Simulation summary

crystal; space group; case; method; remark; result
Sr4Rh2Au2CN; #139; -; r²SCAN; -; "lattice constant a 7.644 Å; lattice parameter c 7.660 Å; crystal density 7.244 g cm⁻³; average nearest-neighbour interatomic distance 2.480 Å"
Cs2SnI6; Fm-3m; -; r2SCAN+D3(BJ)-ATM; -; calculated E_gap 0.36 eV
zinc-blende beryllium monosulfide; -; -; PBEsol; -; V/N 14.2 Å³/atom
As2S2Se; #160; -; PET-OMAD-S+D3(BJ) (machine-learned potential); -; minimum optical phonon frequency ω_min at the Γ point (imaginary modes negative) 67.62 cm⁻¹
HgMn2GeO6; R3; -; PBEsol; -; E_f -1.41 eV atom⁻¹
MnH2; I4/mmm; -; PBEsol; "not the ground state; doubtful: differences from other cells or methods may come from unequal k-meshes, smearings or other settings"; maximum spin magnetic moment on a single atom 1.855 μ_B
TiBi2ScO6; #146; -; HSE06; -; E_f -2.17 eV atom⁻¹
In2Al5P4As3; R3m; -; MGGAC; -; directional harmonic mean hole mass ⟨1/m_h*⟩⁻¹ 0.383 m_0
SrCo2O3; Cmmm; -; r²SCAN; -; V/N 13.0 Å³/atom
Rh2Pt7; #69; -; r²SCAN; -; V/N 14.9 Å³/atom
Hf5NbC3; #157; -; PBEsol+DMFT; -; "largest long-lived d-shell local moment in the paramagnetic state 0.115 μ_B; largest equal-time local magnetic moment of any d shell 1.696 μ_B; quasiparticle mass renormalization 1.019"
Al2Ga6P2Sb5As; Cm; -; r²SCAN; -; "crystal density 4.883 g cm⁻³; average nearest-neighbour interatomic distance 2.481 Å; lattice constant a 13.75 Å; length of lattice vector b 8.337 Å; lattice parameter c 9.974 Å; ∠(a, c) of the conventional cell 133.6 degrees"
ScRh2PtB; #123; -; PET-OMat-S (machine-learned potential); -; "elastic constant C44 49.39 GPa; polycrystalline Poisson's ratio ν (Hill average) 0.324; aggregate compressional wave velocity V_P 5.310 km s⁻¹; v_t (polycrystal) 2.707 km s⁻¹; Debye temperature from elastic wave velocities 371.8 K"
WTiSn2Se8; #12; +1% biaxial strain in the (001) plane, other dimensions held; HLE17; -; calculated E_gap 0.00 eV
TaVSi6C8; #6; +3% uniaxial strain along [100], other dimensions held; r²SCAN; -; magnetization M 0.08 μ_B/atom
C5H4N2O3Se2; P-1; -; rVV10; -; "Hill-averaged shear modulus G_H 8.54 GPa; Young's modulus (Voigt–Reuss–Hill average) 22.57 GPa; polycrystalline Poisson's ratio ν (Hill average) 0.321"